Simulation summary

Q: What does r²SCAN + spin-orbit coupling + a Boltzmann size-effect model give for RhBe (Pm3̄m) (orientation-averaged, single crystal, diffuse surface scattering (p = 0)) (remark: not checked against measurements; its bulk resistivity comes from a calculation that missed its lab check)?
A: The thin-film resistivity at 295 K and 5 nm thickness is 11.8 micro-ohm cm, the thin-film resistivity at 295 K and 10 nm thickness is 9.18 micro-ohm cm, the thin-film resistivity at 295 K and 20 nm thickness is 7.78 micro-ohm cm and the thin-film resistivity at 295 K and 50 nm thickness is 6.97 micro-ohm cm.

Task: estimate the r²SCAN + a Boltzmann size-effect model result for orthorhombic Ni₃Sb ((111)-oriented top face, current lying in the (111) plane and normal to [101̄], single-crystalline, specularity p = 0, a axis shorter than b) (remark: not checked against measurements; its bulk resistivity comes from a calculation that missed its lab check).
Answer: thin-film resistivity at 295 K and 5 nm thickness 24.1 micro-ohm cm, thin-film resistivity at 295 K and 10 nm thickness 19.0 micro-ohm cm and thin-film resistivity at 295 K and 20 nm thickness 16.3 micro-ohm cm